Mo4 S1 Se7 in No. 156, molybdenum-site tungsten (W_Mo) (site 2 of 4), 1-in-12 replacement by HSE06@PBE -> calculated maximum bandgap in the neighbourhood of the Fermi energy 1.143 eV, calculated electronic gap between occupied and empty levels 1.143 eV